- Ag<sub>3</sub>PS<sub>4</sub> (#31), substitutional chromium on the silver site (site 1 of 2), substitution level 1/12: GGA-PBEsol energy of substitution 0.64 eV